{"formula": "a-InGaZnO4 cooled at a rate of 3 × 10¹² K/s", "case": "O atom (bonded to 2 In and 1 Ga; 3.87 Å from the defect) at interstitial H (charge -1; as a hydroxyl; nearest metals Zn at 2.3 Å, Zn at 2.5 Å, In at 2.6 Å, In at 2.6 Å and Ga at 3.0 Å)", "xc": "LAK on r²SCAN geometries", "remark": "such values missed their lab check; a learned potential made the glass; it may ionize in a larger cell; metals trap two of the electrons, and in HSE06 such forms are almost never as stable as charge +1", "¹⁷O quadrupolar coupling constant C_Q [MHz]": 5.38}